We ran HSE03 on Mg4IrRhGe2 [P-6m2] (remark: doubtful) and found that its density of states within about 0.4 eV of the Fermi energy is 0.224 states/eV per atom. When monoclinic Au6Ag2In [No. 12] is calculated with PET-OMAD-S (machine-learned potential), the B0 is 137 GPa. We ran HSE06 on the (110) surface plane of cubic MgLa2Al [No. 225] (8.1 Å thick layer) (remark: doubtful) and found that its density of states within about 0.2 eV of the Fermi energy is 0.738 states/eV per atom. When the (100) surface plane of orthorhombic GeSiCSn [No. 25] (16.2 Å thick layer) is calculated with MS1 (remark: doubtful: it includes the strain energy of another functional's geometry), the surface energy is 0.62 J/m2. We ran r²SCAN on a neutral Ga vacancy (VGa) (site 3 of 3) in trigonal In3Ga3As2Sb4 [No. 156] (36-atom supercell) (remark: doubtful) and found that its total magnetic moment per cell is 0.480 Bohr magnetons and its largest single-site spin moment (m_max) is 0.071 Bohr magnetons. When a neutral Sc-on-Mg antisite defect (ScMg) in hexagonal Mg2Sc3Ni3 [No. 193] (32-atom supercell) is calculated with r²SCAN, the mean outward relaxation of the nearest neighbours around the defect is -0.030 Å and the maximum host-atom displacement is 0.063 Å. We ran PBEsol on tetragonal ordered Al0.25Ga0.75P0.5As0.5 [No. 139] and found that its V/N is 17.5 Å3/atom. We ran r2SCAN+D3(BJ) on a neutral Ga vacancy (VGa) (site 4 of 4) in trigonal ordered In0.25Ga0.5Al0.25Se [No. 156] (48-atom supercell) and found that its mean outward relaxation of the nearest neighbours around the defect is -0.285 Å and its maximum host-atom displacement is 1.255 Å. When tetragonal Sr2PtCu3As4 [No. 115] is calculated with PBEsol, the E_form is -0.59 eV/atom. When orthorhombic Rh6SnPb [No. 65] is calculated with SOGGA, the density of states within about 0.4 eV of the Fermi energy is 1.092 states/eV per atom. When As-site Si (SiAs) in trigonal ordered Sr0.5Ca0.5CuAs [No. 164] (sublattice concentration 1/8) is calculated with PBEsol+D3(BJ) (remark: doubtful: it includes the strain energy of another functional's geometry), the ΔE_sub is 1.22 eV. When hexagonal KCuSe [No. 194] is calculated with r²SCAN, the calculated lowest direct bandgap is 0.606 eV. We ran revTPSS on the (010) surface plane of monoclinic PbSO3 [No. 11] (5.3 Å thick layer) (remark: doubtful: it includes the strain energy of another functional's geometry) and found that its surface energy is 0.26 J/m2. When the (100) surface of WCo2Ni [I4/mmm] (3.6 Å film) is calculated with r²SCAN, the surface energy is 3.34 J/m2. We ran SevenNet-0+D3(BJ) (machine-learned potential) on a neutral native Sr interstitial (Sr_{i}) in hexagonal SrAl2As2 [No. 194] (relative to the pure elements, supercell of 40 atoms) and found that its E_f is -0.89 eV. We ran LDA on C-site P (PC) (next to 3 Si and 1 W) in monoclinic WSi5C6 [No. 3] (sublattice concentration 1/12) (remark: doubtful: it includes the strain energy of another functional's geometry) and found that its ΔE_sub is 0.73 eV.